Calculated properties

r2SCAN with HSE06's shift run on amorphous 35.1In₂O₃–64.9SnO₂ (mol%) (remark: a learned potential made the glass) finished: refractive index (633 nm) = 2.116
r2SCAN with HSE06's shift run on amorphous 73.8ZnO–15.5Ga₂O₃–3.6In₂O₃–7.1SiO₂ (mol%) (remark: a learned potential made the glass) finished: refractive index (633 nm) = 1.952
r2SCAN with HSE06's shift run on amorphous Si74H26 at 1.941 g/cm³ (remark: a learned potential made the glass; this method failed a lab check: refractive index) finished: refractive index (633 nm) = 3.524